DFT results

Formula; Case; Method; Remark; Result
gaseous GaCl2(NSi2H6); name: dichloro(disilylamido)gallium; ωB97X-D3(BJ); -; "Hirshfeld charge on the Ga atom 0.57 e; Hirshfeld charge on each Cl atom -0.18 e; Hirshfeld charge on the disilylamido ligand -0.21 e"
gaseous GaH3(PH3); name: trihydrido(phosphine)gallium; ωB97X-D3(BJ); -; "Hirshfeld charge on the Ga atom 0.17 e; Hirshfeld charge on each lone H on the central Ga -0.14 e; Hirshfeld charge on the phosphine ligand 0.27 e"
gaseous Ga(NH2)⁺; doublet, cation of: amidogallium; ωB97X-D3(BJ); -; "Hirshfeld charge on the Ga atom 0.71 e; Hirshfeld charge on the amido ligand 0.29 e; Hirshfeld spin population on the Ga atom 0.02; Hirshfeld spin population on the amido ligand 0.98"
gaseous Ga(OMe)3⁺; doublet, rearranged, cation of: trimethoxogallium; ωB97X-D3(BJ); -; "Hirshfeld charge on the Ga atom 0.83 e; Hirshfeld spin population on the Ga atom 0.04"
gaseous Ga(CF3)3⁺; doublet, cation of: tris(trifluoromethyl)gallium; ωB97X-D3(BJ); -; "Hirshfeld charge on the Ga atom 0.65 e; least positive Hirshfeld charge on one trifluoromethyl ligand 0.02 e; most positive Hirshfeld charge on one trifluoromethyl ligand 0.31 e; Hirshfeld spin population on the Ga atom 0.15; lowest Hirshfeld spin population on one trifluoromethyl ligand 0.05; highest Hirshfeld spin population on one trifluoromethyl ligand 0.75"
gaseous Ga(iPr)3⁻; doublet, anion of: triisopropylgallium; ωB97X-D3(BJ); -; "Hirshfeld charge on the Ga atom 0.11 e; Hirshfeld charge on each isopropyl ligand -0.37 e; Hirshfeld spin population on the Ga atom 0.66; Hirshfeld spin population on each isopropyl ligand 0.12"
gaseous GaMe2(NHtBu)⁺; doublet, cation of: (tert-butylamido)dimethylgallium; ωB97X-D3(BJ); -; "Hirshfeld charge on the Ga atom 0.62 e; Hirshfeld charge on each methyl ligand -0.05 e; Hirshfeld charge on the tert-butylamido ligand 0.48 e; Hirshfeld spin population on the Ga atom 0.02; Hirshfeld spin population on each methyl ligand 0.02; Hirshfeld spin population on the tert-butylamido ligand 0.94"
gaseous GaClI⁻; singlet, anion of: chloroiodogallium; ωB97X-D3(BJ); -; "Hirshfeld charge on the Ga atom -0.05 e; Hirshfeld charge on the Cl atom -0.45 e; Hirshfeld charge on the I atom -0.50 e"
gaseous GaCl3(PH3)⁻; doublet, in loosely held pieces, anion of: trichloro(phosphine)gallium; ωB97X-D3(BJ); -; "Hirshfeld charge on the Ga atom 0.15 e; Hirshfeld charge on each Cl atom -0.36 e; Hirshfeld spin population on the Ga atom 0.69; Hirshfeld spin population on each Cl atom 0.10"
gaseous GaMe(vinyl)⁺; singlet, cation of: methyl(vinyl)gallium; ωB97X-D3(BJ); -; "Hirshfeld charge on the Ga atom 0.85 e; Hirshfeld charge on the methyl ligand 0.06 e; Hirshfeld charge on the vinyl ligand 0.09 e"
gaseous Ga(CF3); name: (trifluoromethyl)gallium; ωB97X-D3(BJ); -; "Hirshfeld charge on the Ga atom 0.34 e; Hirshfeld charge on the trifluoromethyl ligand -0.34 e"
gaseous GaMe2(OH)⁻; doublet, anion of: hydroxodimethylgallium; ωB97X-D3(BJ); the ion is at best metastable; "Hirshfeld charge on the Ga atom 0.06 e; least positive Hirshfeld charge on one methyl ligand -0.34 e; most positive Hirshfeld charge on one methyl ligand -0.33 e; Hirshfeld charge on the hydroxo ligand -0.39 e; Hirshfeld spin population on the Ga atom 0.71; lowest Hirshfeld spin population on one methyl ligand 0.10"